DFT results

According to optB88-vdW, a neutral Se-on-Ta antisite in WTaS₂Se₂ (space group #156) (supercell size: 24 atoms) has a D(E) averaged from about 0.4 eV below to about 0.4 eV above EF of 0.180 states/eV per atom.
At the LDA level, a P-on-Ge substitution in ordered Si₁.₅Ge₀.₅C (space group #4) (1/4 substitution) shows a D(E) averaged from about 0.4 eV below to about 0.4 eV above EF of 0.174 states/eV per atom.
At the LDA level, a Co-on-Cu substitution in Cu₃Sn (space group #194) (5.56% Co doping) shows a D(E) averaged from about 0.4 eV below to about 0.4 eV above EF of 0.360 states/eV per atom.
At the PBEsol level, HfZr3NbN5 (space group Cm) shows a D(E) averaged from about 0.4 eV below to about 0.4 eV above EF of 0.332 states/eV per atom.
According to PBE+D3(BJ), a neutral missing O atom (next to 2 Cu) in Sn₃CuO₄ (space group #99) (supercell size: 32 atoms) has a D(E) averaged from about 0.4 eV below to about 0.4 eV above EF of 0.174 states/eV per atom.
According to r²SCAN+D3(BJ)-ATM, a neutral Mg vacancy in MgYAg (space group P31m) (27-atom cell) has a D(E) averaged from about 0.4 eV below to about 0.4 eV above EF of 0.808 states/eV per atom.
At the PBE level, Mo substituting for Ti in Ti2NbCN2 (space group Immm) (10% Mo) shows a D(E) averaged from about 0.4 eV below to about 0.4 eV above EF of 0.370 states/eV per atom.
At the PBEsol level, GdTh₂Fe₉ (space group #160) shows a D(E) averaged from about 0.4 eV below to about 0.4 eV above EF of 1.192 states/eV per atom, a spin polarization near EF of -33.33 %, a maximum local spin moment of 6.713 μB and an alloy formation enthalpy from the R3̄m parent compounds ThFe₃ and GdFe₃ of -5.685 meV/atom.
According to PBE, HfNi₂Si₂ (space group #139) has a D(E) averaged from about 0.4 eV below to about 0.4 eV above EF of 0.526 states/eV per atom.
According to PBE, a neutral missing Au atom in A15 Zr₃Au (space group #223) (supercell size: 32 atoms) has a D(E) averaged from about 0.4 eV below to about 0.4 eV above EF of 1.088 states/eV per atom.
According to r2SCAN, La₃Al₁₁ (space group #12) has a D(E) averaged from about 0.4 eV below to about 0.4 eV above EF of 0.341 states/eV per atom.
According to PBEsol, a Cd-on-Ga substitution in In₂GaTe₂Se (space group #156) (1/4 substitution) has a D(E) averaged from about 0.4 eV below to about 0.4 eV above EF of 0.375 states/eV per atom.
At the r2SCAN level, a neutral H interstitial defect in titanium mononitride (supercell size: 32 atoms) shows a D(E) averaged from about 0.4 eV below to about 0.4 eV above EF of 0.399 states/eV per atom.
At the GFN1-xTB (tight binding) level, Ge₇C (space group #164) shows a D(E) averaged from about 0.4 eV below to about 0.4 eV above EF of 0.154 states/eV per atom.
At the PBEsol level, a Pb-on-Al substitution in Fe₂AlO₄ spinel (space group #227) (1/4 substitution) (remark: doubtful) shows a D(E) averaged from about 0.4 eV below to about 0.4 eV above EF of 0.552 states/eV per atom.
At the WC level, a Ga-on-Au substitution (site 1 of 3) in Au₃CuSn₄ (space group #10) (8.33% Ga doping) (remark: doubtful: the k-mesh, or the interpolation on it, may be too coarse) shows a D(E) averaged from about 0.4 eV below to about 0.4 eV above EF of 0.357 states/eV per atom.
At the SCAN level, ThSc₃As₄ (space group #221) shows a D(E) averaged from about 0.4 eV below to about 0.4 eV above EF of 0.258 states/eV per atom and an alloy formation enthalpy from the Fm3̄m parent compounds ThAs and ScAs of 77.61 meV/atom.
According to r²SCAN+rVV10, Hf₂TiC₃ (space group #10) has a D(E) averaged from about 0.4 eV below to about 0.4 eV above EF of 0.126 states/eV per atom.
According to PBE+D3(BJ), a Sb-on-Se substitution in WVS₂Se₂ (space group #187) (1/8 substitution) has a D(E) averaged from about 0.4 eV below to about 0.4 eV above EF of 0.380 states/eV per atom, a spin polarization near EF of -3.49 % and a maximum local spin moment of 0.523 μB.
According to r2SCAN, a neutral missing Sn atom (site 2 of 2) in Sn₂Si₄C₅Ge (space group #156) (supercell size: 36 atoms) has a D(E) averaged from about 0.4 eV below to about 0.4 eV above EF of 0.158 states/eV per atom.
At the PW91 level, copper dialuminide (space group #164) shows a D(E) averaged from about 0.4 eV below to about 0.4 eV above EF of 0.250 states/eV per atom.
According to r2SCAN, a neutral vanadium-on-Si antisite in vanadium disilicide (space group #151) (supercell size: 27 atoms) has a D(E) averaged from about 0.4 eV below to about 0.4 eV above EF of 0.448 states/eV per atom.
At the r²SCAN+SOC level, PbGeSi6C6Sn2 (space group Pm) shows a D(E) averaged from about 0.4 eV below to about 0.4 eV above EF of 0.151 states/eV per atom.
According to AM05, a Ga-on-Si substitution (site 1 of 2) in Ge₃Si₂C (space group #156) (1/8 substitution) has a D(E) averaged from about 0.4 eV below to about 0.4 eV above EF of 0.120 states/eV per atom.